Calculated properties

crystal	space group	system	theory	remark	result
CdZn2BiSb	P-3m1	-1.5% biaxial strain in the (0001) plane	PET-OMAD-S (machine-learned potential)	-	strain energy Es 2.424 meV per atom; avg. in-plane stress (+ = tension) -1.015 GPa
rhombohedral ordered Hg0.4Cd0.6S0.8Te0.2	R3m	(10-10) plane strained biaxially by +2.25%	SOGGA	-	strain energy Es 5.399 meV per atom; avg. in-plane stress (+ = tension) 1.613 GPa
PbHg3SSe3	P3m1	-4.5% biaxial strain in the (0001) plane, other dimensions held	vdW-DF3-opt2	-	strain energy Es 39.52 meV per atom; avg. in-plane stress (+ = tension) -4.865 GPa
L12 TiPt3	Pm-3m	-2% uniaxial strain along [110]	PET-OMAD-S (machine-learned potential)	-	strain energy Es 6.353 meV per atom; uniaxial normal stress (compression negative) -7.154 GPa
triclinic AlGa4NP4	P1	-2.4% biaxial strain parallel to (001), zero out-of-plane strain	GFN1-xTB (tight binding)	-	strain energy Es 12.95 meV per atom; avg. in-plane stress (+ = tension) -4.500 GPa
rhombohedral Y3ScO6	R-3	+4.5% strain along [0001], no Poisson relaxation	r2SCAN	-	strain energy Es 17.16 meV per atom; uniaxial normal stress (compression negative) 8.826 GPa
gamma-molybdenum monocarbide	-	(0001) plane strained biaxially by -0.75%	PET-OMAD-S (machine-learned potential)	-	strain energy Es 2.303 meV per atom; avg. in-plane stress (+ = tension) -4.899 GPa
trigonal Fe7Ni2	P-3m1	(0001) plane strained biaxially by +3.6%	PBEsol	-	strain energy Es 35.68 meV per atom; avg. in-plane stress (+ = tension) 13.73 GPa
triclinic CuMnO2	P-1	ε_[100] = +2%, uniaxial	SevenNet-0 (machine-learned potential)	-	strain energy Es 1.837 meV per atom; uniaxial normal stress (compression negative) 2.304 GPa
hexagonal Fe4PtNi	P6/mmm	(0001) plane strained biaxially by +1%	PET-OMat-S (machine-learned potential)	-	strain energy Es 4.115 meV per atom; avg. in-plane stress (+ = tension) 4.781 GPa
orthorhombic Mn3Pt4Ni	Cmmm	ε_[100] = +3.6%, uniaxial	PBEsol	doubtful	strain energy Es 10.65 meV per atom
monoclinic ordered Hf0.5Ti0.5S1.5Se0.5	Cm	+3.6% shear deformation between [001] and [010]	r²SCAN+D3(BJ)	-	strain energy Es 4.945 meV per atom; shear component of the stress tensor 2.071 GPa
Ta5W3	P4/mmm	-2.4% uniaxial strain along [001], other dimensions held	PET-OMAD-S (machine-learned potential)	-	strain energy Es 8.818 meV per atom; uniaxial normal stress (compression negative) -7.148 GPa
hexagonal Mn3N	P6322	(10-10) plane strained biaxially by +1.6%	SevenNet-l3i5 (machine-learned potential)	-	strain energy Es 5.057 meV per atom; avg. in-plane stress (+ = tension) 4.766 GPa
2H-tungsten(IV) sulfide	-	+2.4% shear deformation between [11-20] and [1-100]	PET-OMat-S+D3(BJ) (machine-learned potential)	-	strain energy Es 2.990 meV per atom; shear component of the stress tensor 2.245 GPa
TaNb2Mo2W6	Cm	-1% biaxial strain in the (100) plane	SevenNet-0 (machine-learned potential)	-	strain energy Es 2.279 meV per atom; avg. in-plane stress (+ = tension) -2.168 GPa
monoclinic Zn6SSe2Te3	Pm	(001) plane strained biaxially by +1.5%	Stillinger-Weber (force field)	-	strain energy Es 5.011 meV per atom; avg. in-plane stress (+ = tension) 2.038 GPa
Cu2ZnGeSe4	Pmn21	+0.8% biaxial strain in the (100) plane	PBEsol	-	strain energy Es 0.960 meV per atom; avg. in-plane stress (+ = tension) 0.958 GPa
nevskite (BiSe)	P-3m1	+1.5% uniaxial strain along [1-100]	vdW-DF3-opt1	-	strain energy Es 0.783 meV per atom; uniaxial normal stress (compression negative) 0.741 GPa
rhombohedral Mn5CoNi	R3m	(0001) plane strained biaxially by +2%	MEAM (force field)	-	strain energy Es 7.502 meV per atom; avg. in-plane stress (+ = tension) 4.725 GPa
orthorhombic NiPdZn10	Imm2	ε_[010] = +2.25%, uniaxial	MACE-MPA-0 (machine-learned potential)	-	strain energy Es 2.048 meV per atom; uniaxial normal stress (compression negative) 2.017 GPa
rhombohedral Rb2Sn2O3	R-3m	+2.4% shear deformation between [1-100] and [0001]	optB88-vdW	-	strain energy Es 0.634 meV per atom; shear component of the stress tensor 0.315 GPa
Ni4SnSb	P4mm	+4.5% shear strain between [001] and [110]	MACE-MPA-0 (machine-learned potential)	-	strain energy Es 1.237 meV per atom; shear component of the stress tensor 0.587 GPa
orthorhombic diantimony trioxide	Pccn	ε_[001] = -2.25%, uniaxial	PET-MAD-S 1.6 (machine-learned potential)	-	strain energy Es 2.522 meV per atom; uniaxial normal stress (compression negative) -2.148 GPa